First-principles data

We ran r²SCAN on Ca<sub>4</sub>PrO(BO<sub>3</sub>)<sub>3</sub> in Cm, no. 8 and found that its powder d is 1.60 pm/V, its largest d with pump and harmonic polarised alike is 2.34 pm/V and its Miller ratio is 0.186 pm/V.
We ran r²SCAN on PbTeO3 in P41 and found that its powder d is 1.03 pm/V, its largest d with pump and harmonic polarised alike is 1.22 pm/V and its Miller ratio is 0.017 pm/V.
We ran r²SCAN on CoAsS in P2<sub>1</sub>3, no. 198 and found that its powder d is 9.26 pm/V, its largest d with pump and harmonic polarised alike is 12.6 pm/V, its refractive index is 4.336 and its Miller ratio is 0.002 pm/V.
When MgZn<sub>7</sub>O<sub>8</sub> in P3m1, no. 156 is calculated with r²SCAN, the powder d is 7.39 pm/V, the largest d with pump and harmonic polarised alike is 15.7 pm/V and the Miller ratio is 0.259 pm/V.